crystal & symmetry & system & method & remark & result \\
\hline
tetragonal Al$_2$CoIr$_2$VTi$_2$ & I-4 & - & r2SCAN meta-GGA & - & density of states within about 0.4 eV of the Fermi energy 0.325 states/eV per atom; spin polarisation near the Fermi level 5.20 %; maximum spin magnetic moment on a single atom 2.135 Bohr magnetons; energy relative to the P-4m2 ordering with 100% unlike pairs 104.8 meV atom⁻¹ \\
monoclinic Al$_5$Ni$_2$Ti & P2/m & - & r2SCAN meta-GGA & - & formation enthalpy -0.3 eV/atom \\
triclinic Cs$_2$H$_2$SSe & P-1 & - & r2SCAN meta-GGA & - & median of the energy distribution of optical transitions 8.256 eV \\
trigonal W$_4$Mo$_5$ & P-3m1 & - & PET-OMat-S (machine-learned potential) & - & bulk modulus B 270 GPa \\
tetragonal Cs$_2$TeO$_2$F$_4$ & I4/mmm & - & DFT (PBEsol) & doubtful & hole effective mass (harmonic mean over directions) 3.472 m₀ \\
Al4CN2Se & I-42m & - & SevenNet-l3i5 (machine-learned potential) & - & lowest optical phonon frequency at Γ (imaginary shown as negative) 156.9 cm^-1 \\
Ba2FePtO6 & Fm-3m & +0.8% biaxial strain in the (110) plane & DFT (PBEsol) & - & volume per atom 13 Å³ per atom \\
monoclinic Zn$_2$CsI$_5$ & C2 & - & DFT (PBEsol) & doubtful & hole effective mass (harmonic mean over directions) 0.804 m₀ \\
monoclinic Nb$_2$Li$_3$S$_{11}$ & C2/c & - & DFT-LDA & - & conduction-band effective mass 1.33 m₀ \\
orthorhombic AlSn$_5$Co$_6$ & Cmmm & no spin & r2SCAN+rVV10 & doubtful: it includes the strain energy of another functional's geometry & ΔE vs. the FM-initialized calculation 214.8 meV per Co atom \\
PdCu2F5 & C2/m & - & DFT (PBEsol) & - & Cu-site bond length averaged over the 2 nearest neighbours 1.829 Å \\
cubic Cr$_2$CdTe$_4$ & Fd-3m & - & DFT (PBEsol) & - & volume per atom 27 Å³ per atom \\
TaMnPt6 & P4/mmm & - & r2SCAN meta-GGA & without LO-TO splitting & highest phonon wavenumber at q = 0 (without LO–TO splitting) 196 cm^-1 \\
CsTiSe2 & C2/c & -1% biaxial strain in the (100) plane & HSE06 hybrid DFT & - & a-axis length 7.994 Å; lattice constant b 12.90 Å; c 6.025 Å; crystal density 3.900 g/cm^3; mean nearest-neighbour distance 2.788 Å; shortest Cs–neighbor distance in the first coordination shell 3.807 Å \\
rhombohedral Cd$_3$Hg$_2$S$_3$Te$_2$ & R3m & - & PET-OMAD-S (machine-learned potential) & without LO-TO splitting & highest phonon wavenumber at q = 0 (without LO–TO splitting) 284 cm^-1 \\
Ni3AgIn4 & P4/mmm & P4/mmm order with 33% unlike pairs & DFT (PBEsol) & - & calculated bandgap 0.0 eV \\
MnSn2 & I4/mmm & - & DFT-LDA & not the ground state & magnetic moment per atom 1.1 Bohr magnetons per atom \\
tetragonal Al$_5$Ni$_4$Ta & P4/mmm & - & WC & - & density of states within about 0.2 eV of the Fermi energy 0.401 states/eV per atom \\
cubic MoCu$_6$O$_8$ & Pm-3 & -1.2% uniaxial strain along [110] & DFT (PBEsol) & - & volume per atom 11 Å³ per atom \\
triclinic RbKSe$_2$O$_8$F$_2$ & P1 & -1% biaxial strain in the (010) plane & r2SCAN meta-GGA & - & a-axis length 5.465 Å; lattice constant b 5.926 Å; c 7.541 Å; crystal density 3.290 g/cm^3; mean nearest-neighbour distance 1.740 Å; shortest Rb–neighbor distance in the first coordination shell 2.813 Å \\
tetragonal Pd$_8$W & I4/mmm & +1.2% shear strain between [100] and [001] & EAM (force field) & - & strain energy 0.410 meV atom⁻¹; shear stress component 0.726 GPa \\
triclinic FeTeCl$_7$ & P1 & - & HSE06+D3(BJ) & - & maximum spin magnetic moment on a single atom 3.994 Bohr magnetons \\
orthorhombic Zn$_2$AgMgTe$_4$ & Ama2 & - & HSE06 hybrid DFT & - & formation enthalpy -0.5 eV/atom \\
LiLa2O3H & Immm & +4.5% shear strain between [100] and [010] & DD-RSH-CAM & - & calculated E$_g$ (direct) 4.692 eV \\